{"formula": "amorphous mixed oxide of indium, gallium and zinc in the atomic proportions 1:3:6", "case": "O atom (bonded to 4 Zn; 3.25 Å from the defect) at interstitial H (charge -1; as a hydroxyl; nearest metals Zn at 2.6 Å, Zn at 2.7 Å, Zn at 2.9 Å, Ga at 3.0 Å and In at 3.2 Å)", "xc": "HSE06 on r²SCAN geometries", "remark": "such values missed their lab check; a learned potential made the glass; it may ionize in a larger cell; metals trap two of the electrons, and in HSE06 such forms are almost never as stable as charge +1", "quadrupole coupling C_Q of ¹⁷O [MHz]": 2.37}
{"formula": "bare Cu(111) surface", "case": "Co atom (in C5H5Co; bonded to 5 C, and to 3 Cu of the surface) of the adsorbed product of the step Co(C5H5)(CO)* → Co(C5H5)* + CO* (earlier: CoCp(CO)2 dissociates at its bond to CO), coverage 1.14 per nm²", "xc": "r²SCAN ΔSCF on r²SCAN+rVV10 geometries", "remark": "not checked against measurements; may be in another magnetic state; the product may have lower forms; less sure for a transition metal in a compound", "core-level Co 2p3/2 binding-energy shift (relative to Co bonded to 7 C in gaseous CoCp(CO)2, after adding the adsorbate-free surface's work function) [eV]": -3.89, "initial-state part of the Co 2p3/2 shift (relative to Co bonded to 7 C in gaseous CoCp(CO)2, after adding the adsorbate-free surface's work function) [eV]": -0.40, "final-state (screening) part of the Co 2p3/2 shift (relative to Co bonded to 7 C in gaseous CoCp(CO)2, after adding the adsorbate-free surface's work function) [eV]": -3.49}
{"formula": "rhombohedral MoS2", "case": "K_i defect, with the pure elements as reservoirs", "xc": "r²SCAN+rVV10 with HSE06 band edges", "remark": "a lower state may be missing; not converged with the cell's size; not checked against measurements", "formation energy with Fermi level in mid gap [eV]": 1.02, "most stable charge with Fermi level in mid gap [e]": 1}
{"formula": "amorphous Ga-Zn mixed oxide with a molar Ga-to-Zn ratio of 1:5", "case": "O atom (neighbours Ga at 1.85 Å (which has 4 O), Zn at 1.93 Å (4 O), Zn at 1.96 Å (4 O); 3.1 Å from the defect) at an O vacancy (charge 0; the missing O was bonded to 4 Zn; nearest metals Zn at 1.6 Å, Zn at 1.7 Å, Zn at 1.9 Å, Zn at 2.4 Å and Zn at 3.1 Å), 1 eV broadening, energy scale calibrated to ZnO's measured peak", "xc": "r²SCAN with half a core hole", "remark": "not checked against measurements; a learned potential made the glass", "peak cross-section of the O K-edge absorption (1st of 3 peaks) [Mb]": 1.06, "peak cross-section of the O K-edge absorption (2nd of 3 peaks) [Mb]": 1.25, "peak cross-section of the O K-edge absorption (3rd of 3 peaks) [Mb]": 0.48}
{"formula": "a-SiO2 surface at a coverage of 4.1 OH/nm²", "case": "band of the O-H stretch of hydrogen-bonded OH bonded to Si (the highest in wavenumber of 3 such; one mode per cell) at the reacting site after the step O-H* + SiMe3(OMe) → O-SiMe2(OMe)* + CH4, 1.5 nm² cell", "xc": "r²SCAN+rVV10", "remark": "such values missed their lab check in r2SCAN+rVV10; one small patch, and a learned potential made the glass; the product may have lower forms; rough for a hydrogen-bonded group", "anharmonic wavenumber (Morse estimate) [cm-1]": 3238}
{"formula": "amorphous InGaZnO4", "case": "reaction Zn-O + HCl → Zn-Cl + H-O of one molecule with one Zn-O bond, at one 1.97 Å bond picked for a low product, with the attacked Zn bonded to 4 O, and the leaving O to 2 Zn and 2 In at angles of 84°, 113° and 166° to the bond", "xc": "r²SCAN+rVV10", "remark": "a learned potential made the glass", "calculated gap of the cell at Γ (before the molecule comes) [eV]": 1.43}
{"formula": "(2×1)-reconstructed Si0.5Ge0.5(100) with each dimer atom capped by a single Cl", "case": "Cl atom (in CH3AlCl; bonded to Al) of reacted AlMe2Cl (split into CH3AlCl2 (with Cl from the slab, on Cl) and CH3 (on Si)), coverage 0.82 per nm²", "xc": "PBEsol ΔSCF on r²SCAN+rVV10 geometries", "remark": "its lab check passed, but had no case like this; one random arrangement of the alloy; other products may be lower", "core-level Cl 2p3/2 binding energy (from the vacuum level of the adsorbate-free surface, calibrated to one measured line) [eV]": 204.21}
{"formula": "amorphous Ga-Zn mixed oxide with a molar Ga-to-Zn ratio of 1:2", "case": "Zn atom (bonded to 3 O; to 4 O without the defect; 2.35 Å from the defect) at an O vacancy holding one H (charge +1; as H on metal; the missing O was bonded to 1 Ga and 3 Zn; nearest metals Ga at 1.8 Å, Zn at 2.0 Å, Zn at 2.3 Å, Zn at 3.1 Å and Ga at 3.4 Å)", "xc": "HSE06 on r²SCAN geometries", "remark": "such values missed their lab check; a learned potential made the glass; includes a lasting rearrangement of the glass", "quadrupole coupling C_Q of ⁶⁷Zn [MHz]": 49.5}